Simulation summary

Q: What does HSE06 give for Cs$_{2}$Mg$_{2}$BiSb (space group #99)?
A: The calculated band-gap energy is 1.2 eV.

Task: estimate the r²SCAN result for Hf$_{2}$AlSn$_{3}$ (space group #38).
Answer: real part ε$_{1}$ of the complex permittivity for 633 nm light 8.8 and imaginary relative permittivity (2nk) at 633 nm 25

Task: estimate the r²SCAN result for TbPaMoO$_{6}$ (space group #102).
Answer: effective mass of electrons in the (001) plane 14 m0 and m$_{e}$*[001] 8.1 m0

Q: What does r2SCAN+U give for Pb8Fe3F24 (space group P-1)?
A: The band gap pressure coefficient is -17.7 meV/GPa, the calculated band-gap deformation potential dE_g/d ln V is 0.87 eV, the logarithmic derivative of the magnetic moment with respect to volume is 0.03 and the incompressibility K is 48.8 GPa.

Task: estimate the r2SCAN+rVV10 shifted to the HSE06 gap result for CuRe$_{2}$O$_{8}$ (space group #2).
Answer: principal refractive index at 589 nm (58° from a) 1.93, principal refractive index at 589 nm (35° from a) 1.95 and refractive index (589 nm, 43° from c) 1.96

Task: estimate the r2SCAN+rVV10 result for BiSb$_{2}$As (space group #160).
Answer: minimum antimony–arsenic bond distance d$_{min}$ 2.75 Å and minimum bismuth–antimony bond distance d$_{min}$ 2.93 Å

Q: What does r2SCAN+rVV10 give for ScSbTe (space group #139)?
A: The heat of formation is -1.0 eV atom⁻¹.

Task: estimate the r²SCAN result for HfFeAl (space group #38).
Answer: magnetic moment per atom 0.0 μ_B/atom

Task: estimate the r²SCAN result for η-W$_{3}$Fe$_{3}$C.
Answer: Drude plasma energy ħΩ_p 2.60 eV, Fermi velocity v$_{F}$ (rms) 2.16 ×10⁵ m/s, ρλ 17.1 ×10⁻¹⁶ Ω m² and degree of transport spin polarisation 1 %

Task: estimate the r²SCAN result for Cu$_{2}$RuGa (space group #123).
Answer: number of electrons in occupied 4p states per Ga atom 2.3 and normalized first moment of the occupied Ga 4p projected density of states about E$_{F}$ -4.26 eV

Task: estimate the r2SCAN+rVV10 result for C18H10ClN3O3 (space group P-1).
Answer: electron effective mass 7.60 m0

Task: estimate the r2SCAN+rVV10 result for C$_{10}$H$_{17}$N$_{7}$O$_{2}$ (space group #2).
Answer: mean Bader atomic volume of carbon 8.3 Å^3, mean Bader atomic volume of hydrogen 6.2 Å^3, mean Bader atomic volume of oxygen 15.7 Å^3 and mean Bader atomic volume of nitrogen 12.3 Å^3